Calculated properties

Compound & Space group & System & Method & Work function φ [eV] \\
\hline
Co5 Ga4 Sb2 & C2/m, monoclinic & (001)-oriented surface & r²SCAN & 4.44 \\
Pt3Ge & Imma & (011) surface & r²SCAN & 5.29 \\
B1 Co1 Fe1 & P4/mbm, tetragonal & (112)-oriented surface & r²SCAN & 4.24 \\
L12 YPt3 & - & (221)-oriented surface & r²SCAN & 4.13 \\
Fe9Ga & P4/m & (101) surface & r²SCAN & 3.96 \\
C2 Si1 Zr3 & P63/mmc, hexagonal & (10-10)-oriented surface & r²SCAN & 3.20 \\
Ru2VGe & Fm-3m & (110) surface & r²SCAN & 4.51 \\
Be2 Mo1 & Fd-3m, cubic & (311)-oriented surface & GGA-PBEsol & 4.47 \\
Hf3 N1 Si3 Ta1 W1 & P6322, hexagonal & (11-22)-oriented surface & r²SCAN & 3.96 \\
O9 Ti4 V2 & P-3c1, trigonal & (10-14)-oriented surface & r²SCAN & 3.81 \\
N5 Ta1 Ti4 & I4/m, tetragonal & (001)-oriented surface & r²SCAN & 2.78 \\
Ni2 Sn2 Zn1 & P-3m1, trigonal & (01-12)-oriented surface, NSP calculation & r²SCAN & 4.62 \\
Y2CoRu & Fm-3m & (331) surface & r²SCAN & 3.29 \\
Ca1 Ga4 & I4/mmm, tetragonal & (100)-oriented surface & r²SCAN & 3.96 \\
Mn2 Ni3 Si1 & P63/mmc, hexagonal & (10-11)-oriented surface & r²SCAN & 4.16 \\
Ag4 Al1 Pd5 & Cmmm, orthorhombic & (010)-oriented surface & r²SCAN & 4.33 \\
Co1 P1 Re1 & Pnma, orthorhombic & (101)-oriented surface & r²SCAN & 4.67 \\
Al1 Hf2 & P63/mmc, hexagonal & (21-30)-oriented surface & r²SCAN & 4.00 \\
HfTe3 & P21/m & (10-3) surface & r2SCAN+rVV10 & 4.93 \\
Fe8 Ga1 & C2/m, monoclinic & (111)-oriented surface & r²SCAN & 4.06 \\
Ge1 Tc3 & P63/mmc, hexagonal & (21-30)-oriented surface & r²SCAN & 4.37 \\
La2ON & I41/amd & (101) surface & r2SCAN+rVV10 & 2.48 \\
Ag3 Cu1 Zn2 & C2/m, monoclinic & (11-2)-oriented surface & r²SCAN & 4.60 \\
YFeB2 & Pnma & (011) surface & r²SCAN & 2.24 \\